DFT results

Calculations on Ba2AlGa3Se8 (Pm) with GGA-PBEsol yield a mean high-frequency relative permittivity of 6.130 and a long-wavelength index of refraction (isotropic average) of 2.476.